{"formula": "monoclinic ordered GaP0.375As0.625", "sg": "Cm", "case": "neutral phosphorus vacancy (VP) (site 1 of 3), 32 atoms/cell", "xc": "PBEsol+D3(BJ)", "remark": "doubtful", "net μ_spin per cell [Bohr magnetons]": 0.000, "largest atomic spin magnetic moment [Bohr magnetons]": 0.000}
{"formula": "PdAl2", "case": "film with its surfaces parallel to the (110) planes, approx. thickness 15 Å, Ga instead of the outermost Al", "xc": "hybrid DFT (HSE06)", "calculated bandgap [eV]": 0.0}
{"formula": "monoclinic Cs2AgCoI5Cl", "sg": "Cm", "xc": "DFT-PBEsol", "calculated bandgap [eV]": 0.4}
{"formula": "monoclinic SnGe2S3", "sg": "P2_1/m", "xc": "DFT-PBEsol", "mean atomic volume [Å³ per atom]": 22}